Computed values

- AgNp3O12Rb4 (Im-3m, #229): r²SCAN+U 4p orbital population per Rb atom (occupied states) 5.9, normalized first moment of the occupied Rb 4p projected density of states about EF -9.08 eV, 4d orbital population per Ag atom (occupied states) 9.6, normalized first moment of the occupied Ag 4d projected density of states about EF -2.42 eV, 6d orbital population per Np atom (occupied states) 1.7, normalized first moment of the occupied Np 6d projected density of states about EF -3.39 eV
- FeO6Ru3 (Cmmm, #65): r²SCAN+U unscreened Drude plasma energy 3.14 eV, minimum unscreened ħω_p over polarizations 2.30 eV, lowest volume plasmon energy Ep 2.30 eV, photon-energy span of the clear window above the plasmon 0.00 eV, opaque-surface solar absorptance α_sol 58 %, visible transmittance T_vis at a film thickness of 10 nm 64 %
- thallium(I) hexafluoroantimonate (TlSbF6) (R-3m, #166): DFT (r2SCAN) principal EFG component Vzz at the F site 15.3 ×10²¹ V/m², F-site field-gradient asymmetry parameter 0.12
- Y2PdAu3Al4 (P-4m2): DFT (r2SCAN) shear elastic modulus 40.0 GPa, tensile modulus 108 GPa, ν 0.34, ρ_calc 8.52 g cm⁻³, B 114 GPa, A^U 0.21
- Co2InNb (Fm-3m, #225): DFT (r2SCAN) (remark: metallic, and in good metals electrons carry most of the heat) ratio of bulk modulus to shear modulus 1.96, longitudinal speed of sound 5.72 km/s, transverse elastic wave velocity vt 3.15 km/s, Debye-averaged speed of sound 3.51 km/s, Debye temperature TD 429 K, amorphous limit of the lattice thermal conductivity 1.1 W/(m K)
- Ag3As2O8Sc (C2/m, #12): r²SCAN + SOC r²SCAN bandgap including SOC 1.40 eV
- GeKSe3Y (P2_1/m, #11): r²SCAN+rVV10 mh* (∥ b) 0.39 m_e, hole effective mass at 3° from [101] 1.2 m_e, hole effective mass at 11° from [10−1] 12 m_e
- TaW2 (C2/m, #12): DFT (r2SCAN) volume per atom 16.5 Å³/atom
- Eu3InP3 (Pnma, #62): r²SCAN+rVV10 saturation magnetization 1.38 T, degree of spin polarisation at the Fermi energy 90 %
- Cs3F8NiRb3 (R-3m, #166): r²SCAN+U saturation magnetization 0.065 T
- C12H16N2 (P2_1/c, #14): r²SCAN+rVV10 VB1–VB2 splitting 0.00 eV
- MgO8V3 (C2/c, #15): r²SCAN+U principal EFG component Vzz at the Mg site 1.79 ×10²¹ V/m², Mg-site field-gradient asymmetry parameter 0.67, Mg NQCC (absolute value) 8.63 MHz, max. NQR freq. (Mg) 2.41 MHz